[GGA-PBEsol] alpha-aluminum(III) oxide [R-3c], Cr_{Al} defect, charge q = 0, 2S = 3: distance from Cr to O (the 3 nearest O) = 1.94 Å, stretching force constant between Cr and O (the 3 nearest O) = 8.4 eV/Å², distance from Cr to O (the 4th to 6th nearest O) = 1.99 Å, stretching force constant between Cr and O (the 4th to 6th nearest O) = 5.7 eV/Å²
[r²SCAN] wurtzite beryllium monoxide, Cr_{Be} defect, defect charge -1, spin magnetic moment 5 μB: distance from Cr to O (the nearest O) = 1.96 Å, stretching force constant between Cr and O (the nearest O) = 10.8 eV/Å², distance from Cr to O (the 2nd to 4th nearest O) = 2.01 Å, stretching force constant between Cr and O (the 2nd to 4th nearest O) = 9.9 eV/Å²